Simulation summary

Task: estimate the transition-state theory on rev-vdW-DF2//r2SCAN+rVV10 (no better than guessing on published processes) result for the initial uptake of WCl5 after the inhibitor aniline (100 Pa; a layer with a one-molecule gap in each cell wherever it stays) on adsorbate-free TiN(100) paired with non-crystalline Al2O3 bearing 7.2 OH per square nanometre (gas-phase precursor at a pressure of 10 Pa) (remark: this method missed its lab check on sticking probabilities; first steps on ideal surfaces, not a film's selectivity; one patch of a glass that a learned potential made; the slab has a lower form; this approach missed its lab check on selectivity; uptake on TiN(100) is rough).
Answer: log10 of the uptake rate ratio, TiN(100) versus Al2O3, 250 °C 0.0